{"formula": "the gas-phase protolysis Co(Me-amd)2 + HCOOH → Co(Me-amd)(HCOO) + HMe-amd", "case": "HMe-amd: N,N'-dimethylacetamidine, Me-amd: N,N'-dimethylacetamidinate", "xc": "ωB97M-V//ωB97X-D3(BJ)", "remark": "this method missed its lab check on transition metals' reaction enthalpies", "H(products) − H(reactants) at 298 K [kJ mol⁻¹]": -28.8, "Gibbs free energy change for the reaction at 100 °C and 1 bar [kJ mol⁻¹]": -36.0, "Gibbs free energy change for the reaction at 200 °C and 1 bar [kJ mol⁻¹]": -38.5, "Gibbs free energy change for the reaction at 300 °C and 1 bar [kJ mol⁻¹]": -41.2, "Gibbs free energy change for the reaction at 400 °C and 1 bar [kJ mol⁻¹]": -43.9}